Simulation summary

amorphous InGaZnO4 with a low mass density of 5.24 g cm⁻³, O atom (bonded to 2 In and 1 Zn; 2.77 Å from the defect) at an O vacancy holding two H (charge 0; as two H on metals; the missing O was bonded to 1 In, 1 Ga and 1 Zn; nearest metals Ga at 1.7 Å, Zn at 1.8 Å, In at 2.7 Å, Zn at 2.8 Å and In at 3.5 Å)
functional: LAK on r²SCAN geometries
remark: such values missed their lab check; a learned potential made the glass; the sign means little, as η is near 1
oxygen-17 quadrupolar coupling C_Q: -5.33 MHz